First-principles data

Q: What does r2SCAN+rVV10 give for C2H7ClN4O4S (P-1)?
A: The elastic stiffness C44 is 8.1 GPa, the elastic stiffness C55 is 11.2 GPa, the elastic stiffness C66 is 13.7 GPa, the elastic stiffness C14 is 1.7 GPa, the elastic stiffness C15 is -10.7 GPa and the elastic stiffness C16 is -4.2 GPa.

Q: What does r2SCAN+rVV10 give for C15H12N2OS (P-1)?
A: The elastic stiffness C45 is 0.4 GPa, the elastic stiffness C46 is 0.3 GPa and the elastic stiffness C56 is 1.8 GPa.

Task: estimate the r2SCAN+U result for La4Mn6O19 (I23).
Answer: elastic stiffness C11 270 GPa, elastic stiffness C12 90.6 GPa and elastic stiffness C44 67.8 GPa

Q: What does r2SCAN+rVV10 give for In2Se (C2/m)?
A: The elastic stiffness C11 is 68.9 GPa, the elastic stiffness C12 is 9.6 GPa, the elastic stiffness C13 is 19.0 GPa, the elastic stiffness C22 is 62.2 GPa, the elastic stiffness C23 is 36.7 GPa and the elastic stiffness C33 is 60.8 GPa.

Q: What does r²SCAN give for CuTaO3 (R-3) (remark: elastically unstable)?
A: The elastic stiffness C15 is -8.0 GPa.

Task: estimate the r2SCAN+rVV10 result for RhO2F4 (P-1).
Answer: elastic stiffness C11 127 GPa, elastic stiffness C12 17.7 GPa, elastic stiffness C13 7.0 GPa, elastic stiffness C22 28.0 GPa, elastic stiffness C23 8.8 GPa and elastic stiffness C33 23.6 GPa

Task: estimate the r2SCAN+rVV10 result for C7H17EuO11 (P-1).
Answer: elastic stiffness C24 -1.2 GPa, elastic stiffness C25 -8.9 GPa, elastic stiffness C26 2.5 GPa, elastic stiffness C34 0.9 GPa, elastic stiffness C35 0.9 GPa and elastic stiffness C36 2.2 GPa

Q: What does r²SCAN give for RuTe2O6 (P21/c)?
A: The elastic stiffness C46 is 7.4 GPa.

Q: What does r²SCAN give for Zn4MgSr2Si3 (P-4m2)?
A: The elastic stiffness C11 is 126 GPa, the elastic stiffness C12 is 30.6 GPa, the elastic stiffness C13 is 35.8 GPa, the elastic stiffness C33 is 127 GPa, the elastic stiffness C44 is 52.7 GPa and the elastic stiffness C66 is 45.6 GPa.

Task: estimate the r²SCAN result for Sc2YGeC (P4/mmm).
Answer: elastic stiffness C11 239 GPa, elastic stiffness C12 44.3 GPa, elastic stiffness C13 32.7 GPa, elastic stiffness C33 218 GPa, elastic stiffness C44 62.9 GPa and elastic stiffness C66 84.3 GPa

Task: estimate the r²SCAN result for Pt6Cu5Al (Cmmm).
Answer: elastic stiffness C11 300 GPa, elastic stiffness C12 171 GPa, elastic stiffness C13 192 GPa, elastic stiffness C22 299 GPa, elastic stiffness C23 194 GPa and elastic stiffness C33 233 GPa

Task: estimate the r²SCAN result for BaTeF6 (P21/c).
Answer: elastic stiffness C44 26.7 GPa, elastic stiffness C55 16.6 GPa, elastic stiffness C66 16.5 GPa, elastic stiffness C15 4.2 GPa, elastic stiffness C25 -1.0 GPa and elastic stiffness C35 2.3 GPa

Task: estimate the r²SCAN result for Ba7Au4O (C2/m).
Answer: elastic stiffness C46 -5.2 GPa

Q: What does r²SCAN give for InNi2Ce2 (P4/mbm)?
A: The elastic stiffness C11 is 127 GPa, the elastic stiffness C12 is 71.9 GPa, the elastic stiffness C13 is 75.9 GPa, the elastic stiffness C33 is 113 GPa, the elastic stiffness C44 is 39.9 GPa and the elastic stiffness C66 is 45.2 GPa.

Q: What does r²SCAN give for Cu2ZnSnSe3S (Cm)?
A: The elastic stiffness C46 is 0.1 GPa.

Task: estimate the r²SCAN result for inverse Heusler GaRhMn2 (remark: elastically unstable).
Answer: elastic stiffness C11 112 GPa, elastic stiffness C12 143 GPa and elastic stiffness C44 110 GPa

Q: What does r²SCAN give for Cs2Cu2P6O18·8H2O (P-1)?
A: The elastic stiffness C44 is 16.5 GPa, the elastic stiffness C55 is 14.8 GPa, the elastic stiffness C66 is 10.6 GPa, the elastic stiffness C14 is 0.3 GPa, the elastic stiffness C15 is -0.2 GPa and the elastic stiffness C16 is -7.2 GPa.

Task: estimate the r²SCAN result for IrCoFeNb (Pmmm).
Answer: elastic stiffness C11 240 GPa, elastic stiffness C12 170 GPa, elastic stiffness C13 172 GPa, elastic stiffness C22 366 GPa, elastic stiffness C23 211 GPa and elastic stiffness C33 331 GPa

Q: What does r²SCAN give for arsenopyrite (iron arsenic sulfide)?
A: The elastic stiffness C46 is -23.6 GPa.

Q: What does r²SCAN give for Y4Rh4Ga (C2/m)?
A: The elastic stiffness C11 is 138 GPa, the elastic stiffness C12 is 85.7 GPa, the elastic stiffness C13 is 92.2 GPa, the elastic stiffness C22 is 152 GPa, the elastic stiffness C23 is 93.8 GPa and the elastic stiffness C33 is 129 GPa.

Q: What does r²SCAN give for Zn5Pd3 (Cmmm)?
A: The elastic stiffness C44 is 44.9 GPa, the elastic stiffness C55 is 57.1 GPa and the elastic stiffness C66 is 78.7 GPa.

Q: What does r²SCAN give for Sc6CO3N2 (C2/m)?
A: The elastic stiffness C44 is 138 GPa, the elastic stiffness C55 is 138 GPa, the elastic stiffness C66 is 147 GPa, the elastic stiffness C15 is 1.0 GPa, the elastic stiffness C25 is -1.4 GPa and the elastic stiffness C35 is 0.1 GPa.

Task: estimate the r²SCAN result for weberite-type TaGd3O7 (C2221).
Answer: elastic stiffness C44 102 GPa, elastic stiffness C55 89.3 GPa and elastic stiffness C66 75.6 GPa

Task: estimate the r2SCAN+rVV10 result for SnTiO3 (P21/m).
Answer: elastic stiffness C44 46.9 GPa, elastic stiffness C55 18.7 GPa, elastic stiffness C66 36.6 GPa, elastic stiffness C15 -4.7 GPa, elastic stiffness C25 -21.0 GPa and elastic stiffness C35 2.1 GPa